bare TiN(100) surface, reaction Hf(MeCp)2Me2 → C14H19Hf* + H* (by C-H scission, on the surface's metal atoms; Hf(MeCp)2Me2 = dimethylbis(methylcyclopentadienyl)hafnium), A = 1.78 nm² per cell; RPBE//r²SCAN+rVV10 (remark: r2SCAN+rVV10 missed its lab check on barriers); ΔE‡ (from the adsorbed state): 1.89 eV; transition-state energy relative to the separated reactants: 2.47 eV
H-covered Si₀.₅Ge₀.₅(100)-(2×1) in which both atoms of every dimer carry one H each, reaction Ge-H* + MoCl5 → Ge-Cl* + MoHCl4, A = 1.22 nm² per cell; optB88-vdW//r²SCAN+rVV10 (remark: r2SCAN+rVV10 missed its lab check on barriers; one random arrangement of the alloy); ΔE‡ (from the adsorbed state): 0.62 eV; transition-state energy relative to the separated reactants: -0.37 eV
a-Si₃N₄ surface bearing 4.3 NH₂ groups and 4.3 NH groups per nm², reaction N-H* + Ru(acac)2(CO)2 → N-Ru(acac)(CO)2* + Hacac (Ru(acac)2(CO)2 = bis(acetylacetonato)dicarbonylruthenium), A = 2.33 nm² per cell; rev-vdW-DF2//r²SCAN+rVV10 (remark: r2SCAN+rVV10 missed its lab check on barriers; its edge-sharing tetrahedra may be unusually reactive; one patch of a glass that a learned potential made; the saddle may be that of another motion; the slab has a lower form); ΔE‡ (from the adsorbed state): 1.33 eV; transition-state energy relative to the separated reactants: 0.46 eV
wurtzite CoO(0001) with 5.7 bridging OH per nm² (a model of cobalt's native oxide), reaction Hf(NO3)4 → Hf(NO3)3* + NO3*, 1.40 nm² cell; r²SCAN+rVV10 (remark: this method missed its lab check on barriers; a lower path may exist; includes a rearrangement of the surface; the adsorbed molecule has a nearly broken bond); ΔE‡ (from the adsorbed state): 0.74 eV